First-principles data

* TaV4WC6 in P-6, no. 174, under biaxial strain of +0.8% in the (0001) plane: PET-OMat-S (machine-learned potential) energy relative to the unstrained cell 2.329 meV/atom, mean in-plane stress, positive in tension 4.712 GPa